First-principles data

Q: What does PBEsol give for Si: the Si(001) surface with 1 F, 1 Si and 1 H added, structure f6291b?
A: The energy from the start is -0.15 eV.